compound	space group	method	V/N [Å^3/atom]
ordered WS0.75Se1.25	P3m1, #156	r²SCAN+D3(BJ)	19.5